WMoSe4, sheet, -2.4% biaxial strain in its plane by GGA-PBEsol -> E(ε) − E(0) 17.97 meV per atom, mean in-plane 2D stress (positive = tensile) -3.937 N/m
monoclinic CaGa₄O₇ (calcium gallium oxide) (space group C2/c), -2% biaxial strain in the (001) plane by GGA-PBE -> calculated bandgap 2.65 eV